Computed values

Formula & Method & Remark & Result \\
\hline
amorphous Zn50Ge20W20Mg10 oxide & DFT (r2SCAN) & a learned potential made the glass & static dielectric constant 11.6 \\
non-crystalline Hf$_{29.3}$Lu$_{6.4}$Al$_{4.4}$O$_{29.9}$N$_{29.9}$ & r2SCAN+rVV10 & a learned potential made the glass & material density 9.457 g cm⁻³; Young's modulus E 153 GPa; average cation CN 5.61; average bond length d$_{avg}$ 2.133 Å; formation energy relative to the pure elements -2.64 eV/atom \\
a-Si-B-O-N (cation ratio Si:B = 63:37, N/(N+O) = 0.27) & r2SCAN+rVV10 & a learned potential made the glass & material density 2.211 g cm⁻³; Young's modulus E 78.8 GPa; average cation CN 3.58; average bond length d$_{avg}$ 1.581 Å; formation energy relative to the pure elements -2.24 eV/atom \\
non-crystalline germanium-tellurium-selenium (11 at.% Ge, 49 at.% Te and 40 at.% Se) & r2SCAN+rVV10 & a learned potential made the glass & material density 5.016 g cm⁻³; Young's modulus E 16.8 GPa; ⟨CN⟩ 2.35; average bond length d$_{avg}$ 2.586 Å; formation energy relative to the pure elements 0.00915 eV/atom \\
non-crystalline germanium-antimony-tellurium-sulfur (6 at.% Ge, 32 at.% Sb, 12 at.% Te and 50 at.% S) & r2SCAN+rVV10 & a learned potential made the glass & material density 4.226 g cm⁻³; Young's modulus E 19.4 GPa; ⟨CN⟩ 2.51; average bond length d$_{avg}$ 2.515 Å; formation energy relative to the pure elements -0.188 eV/atom \\
non-crystalline Ta$_{16.4}$Bi$_{13.8}$Ti$_{2.6}$O$_{67.1}$ & r2SCAN+rVV10 & a learned potential made the glass & material density 8.071 g cm⁻³; Young's modulus E 74.6 GPa; average cation CN 5.82; average bond length d$_{avg}$ 2.132 Å; formation energy relative to the pure elements -2.49 eV/atom \\
amorphous C65Si35 at 2.462 g/cm³ & r2SCAN+rVV10 & a learned potential made the glass & average bond length d$_{avg}$ 1.810 Å; formation energy relative to the pure elements 0.492 eV/atom; calculated pressure -4.2 GPa \\
non-crystalline Nb$_{19.9}$Bi$_{12.2}$O$_{67.9}$ & r2SCAN+rVV10 & a learned potential made the glass & material density 6.074 g cm⁻³; Young's modulus E 64.1 GPa; average cation CN 5.80; average bond length d$_{avg}$ 2.123 Å; formation energy relative to the pure elements -2.41 eV/atom \\
non-crystalline Hf$_{26.1}$Lu$_{5.6}$Al$_{3.1}$O$_{65.2}$ & r2SCAN with HSE06's shift & a learned potential made the glass & calculated Tauc band gap 5.55 eV; refractive index at 633 nm 2.056 \\
non-crystalline gallium-germanium-tellurium-selenium (27 at.% Ga, 5 at.% Ge, 47 at.% Te and 21 at.% Se) & r2SCAN with HSE06's shift & a learned potential made the glass & refractive index at 1550 nm 3.671 \\
amorphous Hf63Sc37 oxynitride with 50% N & r2SCAN with HSE06's shift & a learned potential made the glass & calculated Tauc band gap 3.15 eV; refractive index at 633 nm 2.471 \\
non-crystalline germanium-tellurium-selenium (27 at.% Ge, 28 at.% Te and 45 at.% Se) & r2SCAN+rVV10 & a learned potential made the glass & material density 4.627 g cm⁻³; Young's modulus E 15.5 GPa; ⟨CN⟩ 2.54; average bond length d$_{avg}$ 2.479 Å; formation energy relative to the pure elements -0.103 eV/atom \\
non-crystalline Si$_{30.7}$B$_{11.4}$O$_{16.8}$N$_{41.1}$ & r2SCAN with HSE06's shift & a learned potential made the glass & calculated Tauc band gap 4.57 eV; refractive index at 633 nm 1.858 \\
amorphous Si29Ag8S63 & r2SCAN+rVV10 & a learned potential made the glass & material density 2.595 g cm⁻³; Young's modulus E 28.3 GPa; ⟨CN⟩ 2.90; average bond length d$_{avg}$ 2.230 Å; formation energy relative to the pure elements -0.526 eV/atom \\
non-crystalline Si$_{22.6}$Al$_{19.2}$O$_{26.8}$N$_{31.4}$ & r2SCAN+rVV10 & a learned potential made the glass & material density 2.935 g cm⁻³; Young's modulus E 188 GPa; average cation CN 4.13; average bond length d$_{avg}$ 1.774 Å; formation energy relative to the pure elements -2.00 eV/atom \\
amorphous nickel-tungsten-boron (50 at.% Ni, 35 at.% W and 15 at.% B) & DFT (r2SCAN) & a learned potential made the glass & material density 13.42 g cm⁻³; ⟨CN⟩ 11.9; average bond length d$_{avg}$ 2.541 Å; formation energy relative to the pure elements 0.0749 eV/atom \\
non-crystalline SiN$_{1.041}$ (ρ = 2.551 g/cm³) & r2SCAN with HSE06's shift & a learned potential made the glass; this method failed a lab check: refractive index & refractive index at 633 nm 2.241 \\
non-crystalline gallium-arsenic-selenium (30 at.% Ga, 15 at.% As and 55 at.% Se) & r2SCAN with HSE06's shift & a learned potential made the glass; this method failed a lab check: Tauc gap, between like materials & calculated Tauc band gap 1.61 eV \\
non-crystalline Ta$_{17.6}$Ti$_{12.8}$O$_{69.6}$ & DFT (r2SCAN) & a learned potential made the glass & static dielectric constant 23.8 \\
non-crystalline Ti$_{23.4}$Pb$_{14.9}$O$_{61.7}$ & DFT (r2SCAN) & a learned potential made the glass & static dielectric constant 27.7 \\
non-crystalline Zr$_{22.3}$Ti$_{11}$O$_{66.7}$ & r2SCAN with HSE06's shift & a learned potential made the glass & calculated Tauc band gap 4.30 eV; refractive index at 633 nm 2.260 \\
amorphous cobalt-copper-zirconium-boron (55 at.% Co, 7 at.% Cu, 7 at.% Zr and 31 at.% B) & DFT (r2SCAN) & a learned potential made the glass & material density 7.814 g cm⁻³; ⟨CN⟩ 11.7; average bond length d$_{avg}$ 2.400 Å; formation energy relative to the pure elements -0.0856 eV/atom \\
non-crystalline Al$_{17.8}$Si$_{11.9}$Mg$_{9.9}$O$_{60.4}$ & r2SCAN+rVV10 & a learned potential made the glass & material density 2.866 g cm⁻³; Young's modulus E 106 GPa; average cation CN 4.36; average bond length d$_{avg}$ 1.818 Å; formation energy relative to the pure elements -3.08 eV/atom \\
amorphous Si oxynitride with 45% N & DFT (r2SCAN) & a learned potential made the glass & static dielectric constant 5.60 \\